## SnSi7Ge2 [No. 8]
WC results
remark: doubtful: it includes the strain energy of another functional's geometry
energy of mixing from SnGe9 and SnSi9 in the Imm2 structure: 13.82 meV/atom